bond scission in a free PtO(OH)2 molecule to form PtO(OH) and OH; CCSD(T)//ωB97X-D3(BJ) (remark: not checked against measurements; some of this molecule's thresholds have a large triples correction; spin-contaminated); 0 K bond dissociation energy: 2.27 eV
reaction B(CO)(g) → B(g) + CO(g); PBE0-D3(BJ)//ωB97X-D3(BJ) (remark: not checked against measurements); 0 K bond dissociation energy: 1.63 eV
CH2NH2 + CH2NH2 dissociation channel of the isolated H2NCH2CH2NH2 molecule, parent molecule: ethylenediamine; PBE0-D3(BJ)//ωB97X-D3(BJ) (remark: not checked against measurements); 0 K bond dissociation energy: 3.02 eV
the gas-phase dissociation GaH(OtBu) → GaH + OtBu; B2GP-PLYP-D3(BJ)//ωB97X-D3(BJ) (remark: not checked against measurements); 0 K bond dissociation energy: 2.56 eV
splitting of a free CH3F molecule into neutral CH3 and F fragments; B2GP-PLYP-D3(BJ)//ωB97X-D3(BJ) (remark: not checked against measurements); 0 K bond dissociation energy: 4.62 eV
splitting of a free AlF2(NH2) molecule into neutral AlF(NH2) and F fragments; B2GP-PLYP-D3(BJ)//ωB97X-D3(BJ) (remark: not checked against measurements); 0 K bond dissociation energy: 6.74 eV
the gas-phase dissociation TiCl3(StBu) → TiCl2(StBu) + Cl; ωB97M-V//ωB97X-D3(BJ) (remark: not checked against measurements); 0 K bond dissociation energy: 3.72 eV
gas-phase dissociation AsMe2 → AsMe + CH3; PBE0-D3(BJ)//ωB97X-D3(BJ) (remark: not checked against measurements); 0 K bond dissociation energy: 2.53 eV